Calculated properties

formula	symmetry	system	functional	remark	result
MgF<sub>2</sub>	P4<sub>2</sub>/mnm	rutile-type, [010] shear of (001) planes, otherwise stress-free	PBEsol	the same calculation in r2SCAN missed its lab check	ideal shear strength (first maximum of the true stress) 15.3 GPa
rhombohedral perovskite AlLaO<sub>3</sub>	-	substitutional vanadium on the aluminum site	HSE06	this method missed its lab check	upper limit of the stable charge-state range 2 e; minimum stable charge q<sub>min</sub> -1 e
amorphous In-Ga-Zn oxide (In:Ga:Zn = 5:1:3)	-	O atom (bonded to 3 In and 1 Zn; 3.58 Å from the defect) at interstitial H (charge -1; as H on metal; nearest metals Zn at 1.7 Å, In at 1.9 Å, In at 2.7 Å, In at 3.3 Å and Ga at 3.3 Å)	HSE06 on r2SCAN geometries	such values missed their lab check; a learned potential made the glass; usually not the lowest form at this charge	¹⁷O NMR quadrupolar coupling parameter C_Q 1.84 MHz
ZnO (P63mc) with Mo on 6.25% of the Zn sites (2.6×10²¹ cm⁻³)	-	periodic array of neutral dopants, at the undoped r2SCAN lattice, site symmetry m, no spin-orbit coupling	LAK on r2SCAN geometries	not checked against measurements; another form is close in energy, and other methods may prefer it	Mo-projected weight of the conduction-band edge 13 %; E<sub>c</sub>(minority spin) − E<sub>c</sub>(majority spin) 0.118 eV
cubic In<sub>2</sub>O<sub>3</sub>	-	Ba<sub>In</sub> center, indium site of S<sub>6</sub> point symmetry, defect with charge -1 e	r2SCAN + T-matrix	not checked against measurements; the defect's scattering is probably a little low; a charged defect's resonance can depend on the cell's size	lowest frequency of resonant phonon scattering, identified from phase shifts, sharp or broad 1.3 THz
amorphous Ga-Zn-O with Ga:Zn = 2:1	-	Ga atom (bonded to 4 O; 3.76 Å from the defect) at interstitial H (charge -1; as H on metal; nearest metals Ga at 1.7 Å, Ga at 1.8 Å, Zn at 2.7 Å, Zn at 3.0 Å and Ga at 3.1 Å)	LAK on r2SCAN geometries	such values missed their lab check; a learned potential made the glass; usually not the lowest form at this charge	C_Q(⁷¹Ga) -18.3 MHz
AlMo<sub>3</sub>	Pm-3n	Os<sub>Mo</sub> center, element-rich limits at μ<sub>i</sub> = μ<sub>i</sub>(pure element) or where a vacancy formation energy reaches zero, other compounds neglected	optB86b-vdW on r2SCAN geometries	not checked against measurements	heat of solution of bulk osmium at the Mo-rich limit 0.26 eV; heat of solution of bulk osmium at the Al-rich limit -0.04 eV
germanium-doped cubic BN (space group F-43m), 6.25% B-site substitution, 5.3×10²¹ cm⁻³	-	neutral dopants in a periodic supercell, undoped r2SCAN lattice parameters, without SOC	LAK on r2SCAN geometries	the same calculation in HSE06 missed its lab check	calculated change in E<sub>g</sub> with doping (host-like valence edge to host-like conduction edge) -0.363 eV
amorphous Ga-Zn-O with Ga:Zn = 5:1	-	Zn atom (bonded to 5 O; 3.35 Å from the defect) at interstitial H (charge -1; as H on metal; nearest metals Ga at 1.5 Å, Ga at 2.7 Å, Ga at 2.8 Å, Ga at 3.2 Å and Zn at 3.4 Å)	r2SCAN	such values missed their lab check; a learned potential made the glass; usually not the lowest form at this charge	⁶⁷Zn NMR quadrupolar coupling parameter C_Q 19.5 MHz; EFG asymmetry parameter η 0.83
boron ingress at the (100) face of tungsten	-	B coverage 1.2 atoms/nm², from the most stable surface site to the most stable subsurface site up to 2.15 Å deep	rev-vdW-DF2	not checked against measurements; the saddle leads to a state with a displaced host atom	E<sub>a</sub> (overall, without ZPE) 2.45 eV; ZPE correction to the activation energy -0.04 eV; rate prefactor ν at 300 °C 1.1e+13 s⁻¹
reaction HfHCpCl2* → HfHCpCl* + Cl* on Hf/N-terminated HfN(100)	-	-	RPBE//rev-vdW-DF2	-	activation barrier relative to the adsorbed reactant 0.37 eV
Si	-	Pt<sub>Si</sub>–Te<sub>Si</sub>, minimum-energy configuration at every charge state	HSE06	-	ΔV<sub>rel</sub> (q = +1, E<sub>F</sub> = E<sub>V</sub>) 11.2 Å³; trace of the relaxation volume tensor for q = +1, E<sub>F</sub> at the CBM 8.3 Å³; (dE_f/dε_∥)_min over orientations, (001) biaxial strain, tension positive, q = +1, E<sub>F</sub> = E<sub>VBM</sub> -134 meV/%; upper bound over defect orientations of the formation energy change per unit tensile biaxial strain in the (001) plane, charge +1, Fermi level at VBM -62 meV/%; lowest slope of formation energy vs. tensile strain among defect orientations, uniaxial stress along [110], charge +1, Fermi level at the valence band maximum -86 meV/%; maximum strain derivative of the defect formation energy over orientations, uniaxial tension along [110], charge state +1, Fermi level at the VBM 28 meV/%
a-InGaZnO<sub>4</sub>	-	O atom (bonded to 1 Ga and 3 Zn; to 1 Ga and 2 Zn without the defect; 2.62 Å from the defect) at an O vacancy with one H 4.1 Å away (charge -1; as H on metal; the missing O was bonded to 2 Ga and 1 Zn; the metals nearest to the vacant site are In at 2.0 Å, In at 2.1 Å, In at 2.4 Å, Ga at 2.8 Å and Ga at 3.5 Å)	HSE06 on r2SCAN geometries	such values missed their lab check; a learned potential made the glass; it may ionize in a larger cell; metals trap two of the electrons, and in HSE06 such forms are almost never as stable as charge +1; the sign means little, as η is near 1	¹⁷O NMR quadrupolar coupling parameter C_Q -2.52 MHz
CH<sub>2</sub>OH* → CHOH* + H* on Al/Cu-terminated θ-CuAl<sub>2</sub>(101)	-	-	harmonic transition-state theory on RPBE//rev-vdW-DF2	-	base-10 logarithm of the forward reaction rate constant in s⁻¹ at 200 °C -1.4; base-10 logarithm of the forward reaction rate constant in s⁻¹ at 300 °C 1.1; base-10 logarithm of the forward reaction rate constant in s⁻¹ at 400 °C 2.8; log10(k<sub>rev</sub>/s⁻¹) at 300 °C, per site at unit coverages 5.9
Ge(100)-(2×1), with one SH and one H on each dimer, and every SH on the same side of the row	-	band of the S-H stretch of weakly hydrogen-bonded SH bonded to Ge (2 modes per cell) at the reacting site before the step S-H* + MoO2Cl2 → S-MoO2Cl* + HCl, 1.3 nm² cell	r2SCAN+rVV10	-	intensity-weighted average harmonic wavenumber 2600 1/cm; harmonic frequency with H replaced by D 1867 1/cm
Al<sub>2</sub>O<sub>3</sub> on the cation-terminated In<sub>0.5</sub>Ga<sub>0.5</sub>As(001) surface	-	O atom (bonded to 3 Al at 1.78 to 1.87 Å; 2.9 Å from the defect's centre; 2.3 Å into the amorphous Al2O3 from the interface) at a Ga dangling bond (backed by two As and one O) with added OH (charge 0; 0.2 Å into the amorphous Al2O3 from the interface) in a stack	HSE06	one small model of the interface; the alloy is an ordered stand-in	ground-state IAO charge of O -0.90 e
a bilayer of WSiGeN4 (N-Si-N-W-N-Ge-N from the bottom) on WSi2N4 midway between AbBcBbA BaAcAaB and AbBcBbA CbBaBbC stacking	-	sites lettered from the bottom, anions in capitals, strained to a common lattice	HSE06-D3(BJ) on r2SCAN+rVV10 geometries	not checked against measurements	electrostatic potential jump from the vacuum below to the vacuum above -557.8 mV
amorphous Ga-Zn-O with Ga:Zn = 1:1	-	O atom (bonded to 1 Ga and 2 Zn; 3.13 Å from the defect) at interstitial H (charge -1; as a hydroxyl; nearest metals Ga at 2.3 Å, Zn at 2.4 Å, Zn at 2.6 Å, Zn at 2.7 Å and Zn at 2.9 Å)	LAK on r2SCAN geometries	such values missed their lab check; a learned potential made the glass; metals trap two of the electrons	¹⁷O NMR quadrupolar coupling parameter C_Q 5.01 MHz
NbAl3	I4/mmm	N migration by the interstitial mechanism	r2SCAN+rVV10 on rescaled r2SCAN geometries	not checked against measurements	E<sub>m</sub> in the (001) plane (w/o ZPE) 1.23 eV; energy barrier to diffusion parallel to the (001) plane with zero-point vibrational energy from r2SCAN 1.22 eV
N vacancy in the vicinity of the a-Si<sub>3</sub>N<sub>4</sub>/a-Al<sub>2</sub>O<sub>3</sub> interface	-	z = 1.8 Å into a-Si<sub>3</sub>N<sub>4</sub> (z = 0 at interface 2), bonding neighbors: 3 Si	HSE06	one site in one model	total spin magnetic moment (q = +2) 1 μ_B; shortest Si···Si separation across the vacancy, charge state +2 3.16 angstrom; Hirshfeld spin population of the most spin-polarized atom, Si, charge state +2 0.45 μ_B
HBr* on Si-terminated HfSi(210) (cell axes b < c < a)	-	-	detailed balance with unit sticking on rev-vdW-DF2	this method missed its lab check on binding energies	desorption rate constant at 200 °C, log10(k/s⁻¹) 8.8; desorption rate constant at 300 °C, log10(k/s⁻¹) 9.8; desorption rate constant at 400 °C, log10(k/s⁻¹) 10.4
As in place of Si at the CSL interface of tetragonal MoSi<sub>2</sub>(110) with body-centered cubic Ta(110)	-	Γ = 1/1.06 atoms/nm², 3:7 interface supercell, twisted by 24.7°, Ta lattice strained 1.4% and -3.1%	r2SCAN	this method missed its lab check; an idealized interface, with no sites tried inside the Ta; the conductor would break within itself first	free-surface minus interface segregation energy per solute atom (Rice-Wang, negative = embrittling), with the solute on the MoSi<sub>2</sub> fracture surface -0.43 eV; change in Griffith work of interfacial separation due to the solute, per unit area, solute on the MoSi<sub>2</sub> free surface after cleavage -0.06 J m-2
Ta<sub>2</sub>N	P-3m1	freestanding (01-11) thin film (t = 0.7 nm), 9 atomic layers thick, terminated on each side by Ta 0.18 Å above the next N plane before relaxation, current in the [11-2-3] direction at 300 K	r2SCAN	not checked against measurements	ballistic electrical conductance per unit width with a rigid -0.2 eV shift of the Fermi level 4.24 G₀/nm; ballistic electrical conductance per unit width with a rigid -0.1 eV shift of the Fermi level 4.67 G₀/nm; ballistic electrical conductance per unit width with a rigid +0.1 eV shift of the Fermi level 4.28 G₀/nm; ballistic electrical conductance per unit width with a rigid +0.2 eV shift of the Fermi level 4.29 G₀/nm
non-crystalline In–Ga–Zn oxide with [In]:[Ga]:[Zn] = 2:3:1	-	O atom (bonded to 2 In and 2 Ga; 2.79 Å from the defect) at an O vacancy (charge 0; the missing O was bonded to 1 In and 2 Ga; nearest metals In at 1.6 Å, Ga at 1.8 Å, Ga at 2.1 Å, In at 2.9 Å and In at 3.6 Å)	HSE06 on r2SCAN geometries	such values missed their lab check; a learned potential made the glass	¹⁷O NMR quadrupolar coupling parameter C_Q -3.55 MHz
formation of CHC* and adsorbed atomic carbon from CCHC* on iridium (211) precovered with O at an areal density of 5.5 at./nm²	-	1.09 nm² surface supercell	harmonic transition-state theory on r2SCAN+rVV10//rev-vdW-DF2	the same calculation in rev-vdW-DF2 missed its lab check on clean surfaces' barriers	base-10 logarithm of the forward reaction rate constant in s⁻¹ at 200 °C -1.9; base-10 logarithm of the forward reaction rate constant in s⁻¹ at 300 °C 0.7; base-10 logarithm of the forward reaction rate constant in s⁻¹ at 400 °C 2.5; log10(k<sub>rev</sub>/s⁻¹) at 300 °C, per site at unit coverages -5.7
MoOCl<sub>4</sub> adsorbate on Si-terminated Mo<sub>3</sub>Si(110) bearing 14.8 O atoms nm⁻²	-	1.35 nm² surface supercell	rev-vdW-DF2	the surface itself rearranges; an adsorbed state may be short-lived; only a state on top of the layer, and a chemisorbed one may have been missed; it may split as it lands; the layer has a lower arrangement that the search missed	longest molybdenum-chlorine bond length in the adsorbate 2.32 angstrom; molybdenum–oxygen bond length in the adsorbate 1.67 angstrom
non-crystalline In–Ga–Zn oxide with [In]:[Ga]:[Zn] = 1:4:1	-	O atom (of those within 4 Å) whose 1s level changes most at an O vacancy holding one H (charge -1; with two electrons trapped on metals)	HSE06 ΔSCF on r2SCAN geometries	not checked against measurements; a learned potential made the glass; without the cell's charged background, about 0.2 eV higher per unit of positive charge; some sites may ionize in a larger cell; some sites include a lasting rearrangement of the glass; most sites are probably less stable than at charge +1	mean O 1s core-level binding-energy shift over 26 sites (relative to the O mean in the defect-free film) -0.35 eV; O 1s chemical shift with respect to the average O 1s binding energy in the defect-free film, lowest of 26 sites -1.30 eV; highest O 1s core-level shift among 26 sites, relative to the mean O 1s binding energy of the defect-free film 0.94 eV; mean core-level binding-energy shift ΔE<sub>B</sub> of O 1s (5 sites bonded to 2 Ga and 1 Zn, zero at the O average of the defect-free film) -0.43 eV; O 1s ⟨ΔE<sub>b</sub>⟩ over the 4 sites with bonds to 3 Ga (zero at the mean O binding energy of the film without defects) 0.09 eV; mean core-level binding-energy shift ΔE<sub>B</sub> of O 1s (6 sites bonded to 1 In and 2 Ga, zero at the O average of the defect-free film) -0.47 eV
zinc blende Al0.75Sc0.25N with C on 4.17% of the anion sites and O on 4.17% of the anion sites	-	stress-free, one quasi-random Al36Sc12C2N44O2 cell	r2SCAN	not checked against measurements	lattice parameter a 4.503 angstrom
single Hf adatom at a type-A step edge (square microfacet) of Pt(111)	-	-	transition-state theory on r2SCAN+rVV10 with PBEsol's prefactor	this method missed its lab check on barriers; the adatom is metastable, as it's lower once it enters or rearranges the surface; the slab's magnetism may be an artefact	hopping rate per path along the step edge, at its foot, at 25 °C 0.24 s⁻¹; hopping rate per path along the step edge, at its foot, at 100 °C 100 s⁻¹; hopping rate per path along the step edge, at its foot, at 250 °C 100000 s⁻¹; hopping rate per path along the step edge, at its foot, at 400 °C 4.8e+06 s⁻¹
SiH<sub>2</sub>(GeH<sub>3</sub>)-GeH<sub>3</sub> + H<sub>2</sub>O<sub>2</sub> reaction in water (Si–Ge bond oxidation, cluster model of SiGe)	-	+4 explicit H2O, 1 M etchant, 1-step oxidation	LC-ωPBE-D3(BJ)/SMD//B3LYP-D4	this method missed its lab check	Gibbs energy change ΔG for forming the prereaction complex from the separated reactants at 25 °C 23.7 kJ mol⁻¹; ΔG‡ (separated-reactant reference), Si-O and Ge-O formation with Si-Ge and O-O rupture and 4 H transfers, 25 °C 147.1 kJ mol⁻¹; G(product complex) − G(separated reactants) at 25 °C -396.4 kJ mol⁻¹
P21/c monoclinic phase of Hf<sub>0.5</sub>Zr<sub>0.5</sub>O<sub>2</sub> with La dopants on 6.25% of cation sites and Ta co-dopants on 6.25%	-	coherent with the (001) plane of the polar phase at -2% biaxial strain, in its own most stable orientation, one SQS supercell (Hf<sub>14</sub>Zr<sub>14</sub>La<sub>2</sub>Ta<sub>2</sub>O<sub>64</sub>)	PBEsol	not checked against measurements	energy above the polar Pca2_1 film -25.1 meV per formula unit
amorphous In-Ga oxide (In:Ga = 1:1)	-	O atom (bonded to 2 In and 1 Ga; 3.18 Å from the defect) at an O vacancy (charge +2; the missing O was bonded to 1 In and 2 Ga; nearest metals Ga at 1.8 Å, Ga at 2.3 Å, In at 2.5 Å, In at 3.1 Å and In at 3.4 Å)	r2SCAN	such values missed their lab check; a learned potential made the glass; the sign means little, as η is near 1	¹⁷O NMR quadrupolar coupling parameter C_Q -4.52 MHz; EFG asymmetry parameter η 0.90